DFT results

## formation of cyclo[CCCH(O)CHCHCH]* and H* from cyclo[CCH(O)CHCHCHCH]* on the Rh(211) facet
r2SCAN+rVV10//rev-vdW-DF2 results
remark: the same calculation in rev-vdW-DF2 missed its lab check; the slab's lower magnetic state isn't used
forward activation barrier from the adsorbed reactant: 0.62 eV

## IrO(CH2CHCH2)* → IrO* + CH2CHCH2* on Ir(111)
r2SCAN+rVV10//rev-vdW-DF2 results
remark: the same calculation in rev-vdW-DF2 missed its lab check
forward activation barrier from the adsorbed reactant: 0.41 eV